According to r2SCAN+U, at the ground state's structure, Na₅Gd₄Si₄O₁₆F in I4̄ has an estimated energy separation from the Ce³⁺ 5d state to the conduction band minimum of 0.27 eV.